crystal & space group & case & method & remark & result \\
\hline
InAs(110) (clean surface) & - & etch step PF3(g) → F (on 1 In) + PF2 (on 1 As) (PF3 breaking its P-F bond), 1.57 nm² cell & r²SCAN+rVV10 & charges from the smooth valence density & combined Bader charge of the atoms originally in the gas phase, with the products still adsorbed -0.70 e \\
(0001) surface of β-Si$_{3}$N$_{4}$ bearing 6.0 NH$_{2}$ and 6.0 NH per square nanometer & - & band of the antisymmetric Si-N stretch of N bonded to Hf and two Si (one mode per cell) at the reacting site before the step N-H* + N-Hf(NH2)3* → (N)2Hf(NH2)2* + NH3 (earlier: HfCl4 binds at N-H and loses Cl as HCl, then NH3 replaces the grafted group's Cl with NH2, releasing HCl (three times)), 1.5 nm² cell & rev-vdW-DF2 & not checked against measurements & IR intensity per cell with the field normal to the surface 62 km/mol \\
amorphous In-Ga-Zn oxide (In:Ga:Zn = 10:1:1) & - & In atom (bonded to 6 O; 3.82 Å from the defect) at an O vacancy (charge 0; the missing O was bonded to 3 In and 1 Zn; nearest metals In at 2.1 Å, In at 2.1 Å, Zn at 2.6 Å, In at 2.9 Å and Zn at 3.7 Å) & r²SCAN & not checked against measurements; a learned potential made the glass; with the core hole its sign may differ & In 1s XPS binding energy shift (initial-state approximation) referenced to the mean of all In sites in the defect-free film -0.01 eV; initial-state ΔBE(In 1s) vs. the same atom without the defect -0.20 eV \\
hydroxylated alpha-phase Al$_{2}$O$_{3}$ (0001) with 15.3 × 10¹⁴ bridging OH groups per cm² & - & Cl atom (in ClTi; bonded to Ti) of the adsorbed product of the step O-H* + (O)2TiCl2* → (O)3TiCl* + HCl (earlier: TiCl4 binds at O-H and loses Cl as HCl, then the grafted group loses Cl as HCl to another O-H), coverage 0.73 per nm² & r²SCAN ΔSCF on r²SCAN+rVV10 geometries & its lab check passed, but had no case like this; the product may have lower forms & binding energy E$_{b}$ of the chlorine 2p3/2 level with respect to the vacuum level of the surface without adsorbates (calibrated to one measured line) 202.94 eV \\
YAl3N4 & Cm & Ba on Al's site, an ordered alloy, on the 2a site with 4 N neighbours at a mean 1.96 Å & r²SCAN with HSE06 band edges + a polaron self-interaction correction & such peaks were too low in GaN; this method missed its lab check on levels & photoluminescence peak energy for radiative recombination of a conduction-band electron with the defect in charge state 0 2.34 eV \\
a Si dangling bond (backed by three Si) with added NH2 near the interface of nitrided SiO2 on Si(001) & - & 1.4 Å into the Si from interface 1 & r²SCAN & one site in one model; shallow levels aren't counted; a lower structure may be missing; its depth differs with its charge & most stable charge state over the full Si bandgap 0.00 e \\
amorphous In-Zn oxide (In:Zn = 1:2) & - & Zn atom (bonded to 4 O at 1.89 to 2.05 Å), defect-free, quenched sample 5 & r²SCAN & such values missed their lab check; a learned potential made the glass & C_Q(⁶⁷Zn) -21.9 MHz; asymmetry η$_{Q}$ of the quadrupole coupling tensor 0.37 \\
perovskite-type SrZrO$_{3}$ in which gallium replaces 1 of the zirconium atoms and fluorine replaces 1 of the oxygen atoms in 8 formula units & - & lowest arrangement found, stress-free, space group P1, pseudocubic axes a ≤ b ≤ c & PBEsol on r²SCAN+rVV10 geometries & this method missed its lab check & a-axis high-frequency permittivity ε$_{∞}$ 4.56; ε$_{∞}$ (E ∥ b) 4.57; high-frequency dielectric constant along c 4.47 \\
polar Pca2₁ HfO$_{2}$ containing Sc on 6.25% of cation sites together with compensating O-site vacancies on 1.56% of O sites & - & (111) film at -2% biaxial strain, one quasi-random Hf30Sc2O63 cell, uniform polarization reversal with the polar and spacer layers swapping roles & HSE06 on r²SCAN+rVV10 geometries & - & calculated band gap E$_{g}$ (at the transition state) 5.55 eV \\
rutile O$_{2}$Ti & P4$_{2}$/mnm, No. 136 & Ti vacancy ($\mathrm{V_{Ti}}$), net spin 0 μB at charge -2 and 1 μB at charge -3, in a metastable form at charge -3 & HSE & one charge is never the lowest (negative U); an unsure charge correction; depends on the cell's size; such energies were too low in their lab check & vertical defect-to-conduction-band transition energy, initial charge -3 1.27 eV \\
C$_{2}$H$_{6}$ on the rutile SnO$_{2}$(110) facet, hydroxylated with 4.7 terminal and 4.7 bridging OH per nm² & - & coverage 0.78 per nm², intact & rev-vdW-DF2//r²SCAN+rVV10 & not checked against measurements; depends on the slab's thickness & E$_{ad}$ (negative values indicate attraction to the surface) -0.20 eV \\
t-ZrO$_{2}$ (101) slab in vacuum (P42/nmc, 6 cation layers) & - & indexed on a 3.6 × 3.6 × 5.2 Å cell, with 2 H2O taken up on each face, doped with 2 N for O and 1 O vacancy per 45 Å² cell, dopants in the second cation layer & one-shot HSE06 on r²SCAN+rVV10 orbitals and geometries & not checked against measurements; includes a lasting rearrangement of the host & E$_{sol}$ (NH$_{3}$ in, H$_{2}$O out) 2.360 eV per N \\
alpha-quartz O$_{2}$Si & - & Ge–C defect pair ($\mathrm{Ge_{Si}}$–$\mathrm{C_{Si}}$), net spin 1 μB at charge +1 and 0 μB at charge 0 & r²SCAN & one vibration describes it poorly; such values missed their lab check & effective vibrational energy ħΩ of the charge +1 state along the +1/0 configuration coordinate 27 meV; Huang–Rhys factor on the q = 0 potential energy surface, starting from the q = +1 structure 38; effective vibrational energy ħΩ of the charge 0 state along the +1/0 configuration coordinate 66 meV; photoluminescence linewidth at 0 K for recombination of a conduction-band electron with the defect in charge state +1 0.55 eV \\
gas-phase silylation MoH2Cp2 + Si2Cl6 → MoH(SiCl3)Cp2 + SiHCl3 & - & - & ωB97M-V//ωB97X-D3(BJ) & not checked against measurements & ΔH of reaction at 298 K -96.4 kJ mol⁻¹; ΔG$_{r}$ at 1 bar and 100 °C -95.0 kJ mol⁻¹; ΔG$_{r}$ at 1 bar and 200 °C -95.3 kJ mol⁻¹; ΔG$_{r}$ at 1 bar and 300 °C -95.7 kJ mol⁻¹; ΔG$_{r}$ at 1 bar and 400 °C -96.2 kJ mol⁻¹ \\
α-GaN & - & Au atom occupying a Ga lattice site ($\mathrm{Au_{Ga}}$), charge -1, spin 1/2, about C3v symmetry, nucleus: N with 3 Ga at 1.92 Å and 1 Au at 2.15 Å, 2.15 Å from the atom with the most spin & r²SCAN on HSE06 geometries & in a test radical the isotropic part was over 25% off the all-electron value & isotropic ¹⁴N hfcc 40.6 MHz; ¹⁴N dipolar HFCC A$_{dip}$ (A∥ = A$_{iso}$ + 2A_dip) 15.6 MHz \\
the reaction HCO* → CH* + O* on Si/Ti-terminated C54-TiSi2(131) (axes a < b < c) & - & - & harmonic transition-state theory on RPBE//rev-vdW-DF2 & - & log10 of the forward rate coefficient in s⁻¹ at 200 °C 2.8; log10 of the forward rate coefficient in s⁻¹ at 300 °C 4.6; log10 of the forward rate coefficient in s⁻¹ at 400 °C 5.9; log10 of the backward rate constant in site⁻¹ s⁻¹ at 300 °C and unit coverages -7.7 \\
MgO & Fm-3m & Ga on Mg's site next to Na on Mg's site, charge -1, spin 1/2, about C2v symmetry, nucleus: O with 5 Mg at 2.05 to 2.12 Å and 1 Ga at 2.19 Å, 2.19 Å from the atom with the most spin, mean of 2 alike & HSE & this charge is never the stable one & ¹⁷O isotropic hyperfine coupling constant -122 MHz; ¹⁷O anisotropic hfi parameter (A∥ − a)/2 -10.6 MHz; e²qQ/h for ¹⁷O -1.06 MHz; asymmetry of the EFG tensor 0.02; Voronoi spin population of the atom 0.075 electrons; spin-up minus spin-down s occupation in the atom's PAW sphere 0.013 electrons \\
a-In-Ga-O (cation ratio In:Ga = 1:5) & - & O atom (neighbours Ga at 1.83 Å (which has 4 O), Ga at 1.86 Å (4 O), In at 2.07 Å (5 O)), defect-free, quenched sample 6 & LAK ΔSCF on r²SCAN geometries & not checked against measurements; a learned potential made the glass & oxygen 1s core-level binding energy minus its mean value in the film without defects -0.06 eV \\
iridium (100) surface with adsorbed SiH & - & 1.19 nm² cell & rev-vdW-DF2 & - & surface work function at 10.9 adsorbates/nm² 4.27 eV; Bader net charge per adsorbed species (mean) at 10.9/nm² 1.15 e; surface work function at 11.8 adsorbates/nm² 4.12 eV; Bader net charge per adsorbed species (mean) at 11.8/nm² 1.19 e; surface work function at 13.4 adsorbates/nm² 3.79 eV; Bader net charge per adsorbed species (mean) at 13.4/nm² 1.24 e \\
uncovered (0001) face of ruthenium & - & O atom (bonded to H and C, and to Ru of the surface; donating an H bond to O) of intact adsorbed 2,2,6,6-tetramethyl-3,5-heptanedione (enol), coverage 0.63 per nm² & PBEsol ΔSCF on r²SCAN+rVV10 geometries & its lab check passed, but had no case like this & O 1s BE (vs. E$_{F}$, one-point calibration to experiment) 532.07 eV \\
reaction SiOC(CH3)(CHC(CH3)(O))* → acac* + Si* on Co/Si-terminated CoSi2(110) & - & acac: acetylacetonate & rev-vdW-DF2 & this method missed its lab check & energy barrier for the surface reaction from the adsorbed initial state 0.35 eV \\
a-Ga-Zn-O (cation ratio Ga:Zn = 1:5) & - & Ga atom (neighbours O at 1.81, 1.86, 1.91, 2.07 and 2.15 Å; nearest metal Ga at 2.79 Å; 2.67 Å from the defect) at interstitial H (charge +1; as a hydroxyl; nearest metals Zn at 2.5 Å, Zn at 2.5 Å, Ga at 2.7 Å, Zn at 2.9 Å and Zn at 3.3 Å) & HSE06 ΔSCF on r²SCAN geometries & not checked against measurements; a learned potential made the glass; without the cell's charged background, about 0.2 eV higher per unit of positive charge & gallium 2p core-level binding energy minus its mean value in the film without defects 0.61 eV \\
c-BN & - & Fe atom occupying a B lattice site ($\mathrm{Fe_{B}}$), net spin 0 μB at charge +1 and 1 μB at charge 0, in a metastable form at charge 0 & r²SCAN & - & ΔQ (+1/0) 0.82 amu^½ Å; maximum ionic displacement between the +1 and 0 charge states 0.09 Å \\
the reaction AlI* + H* → Al* + HI* on Al/Cu-terminated η2-CuAl(001) (axes b < c < a) & - & - & harmonic transition-state theory on rev-vdW-DF2 & this method missed its lab check on barriers; the path's real top is probably higher; probably too high; only an estimate, as no saddle converged & common logarithm of the rate constant of the forward reaction in s⁻¹ per site, at 200 °C and unit coverages -3.4; common logarithm of the rate constant of the forward reaction in s⁻¹ per site, at 300 °C and unit coverages -0.3; common logarithm of the rate constant of the forward reaction in s⁻¹ per site, at 400 °C and unit coverages 1.8; log10 of the backward rate constant in site⁻¹ s⁻¹ at 300 °C and unit coverages 13.1 \\